monazite-type anhydrous calcium sulfate
functional: r²SCAN
high-frequency dielectric constant ε_∞ (r2SCAN): 2.70
observed: CaSO4 (anhydrite, Cmcm): electronic permittivity = 2.5 (polycrystal, at optical frequencies)

Rb2Se in P-62m
functional: r²SCAN
high-frequency dielectric constant ε_∞ (r2SCAN): 3.50